DFT results

We ran r2SCAN on a Σ5(310) grain boundary in Cu with S in hole 1 and found that its volume expansion per unit boundary area is 0.894 Å and its area-specific resistance is 0.917 fΩ m².
When a Σ = 5 (100) twist boundary in copper with carbon occupying interstice 1 is calculated with r2SCAN, the volume expansion per unit boundary area is 0.412 Å and the area-specific resistance is 0.49 fΩ m².
When the O-segregated Σ11(113) GB of Cu (2× cell, interstitial position 1) is calculated with r2SCAN, the volume expansion per unit boundary area is 0.426 Å and the area-specific resistance is 0.693 fΩ m².
When a Σ19(331) grain boundary in Cu with a vacancy at the loose site is calculated with r2SCAN, the volume expansion per unit boundary area is 0.274 Å and the area-specific resistance is 0.207 fΩ m².